Compound & Space group & Method & Unit cell dimension a [Å] & Cell parameter along the b axis [Å] & c-axis lattice parameter [Å] & Cell angle beta (conventional cell) [°] \\
\hline
CsRb2FeO3 & C2/m & PBE+U & 7.806 & 11.81 & 7.036 & 104.6 \\